compound & method & remark & heat of reaction ΔH at 298 K [kJ/mol] \\
\hline
gas-phase ligand-exchange reaction Co(CH$_{2}$CHCH$_{2}$)(CO)$_{3}$ + AlI$_{3}$ → CoI(CO)$_{3}$ + Al(CH$_{2}$CHCH$_{2}$)I$_{2}$ & PW6B95-D3(BJ)//ωB97X-D3(BJ) & not checked against measurements & 22.5 \\
the gas-phase insertion WOCl4 + SiHCl → WO(SiHCl2)Cl3 & CCSD(T)//ωB97X-D3(BJ) & the same calculation in ωB97M-V missed its lab check on transition metals' reaction enthalpies & -215.6 \\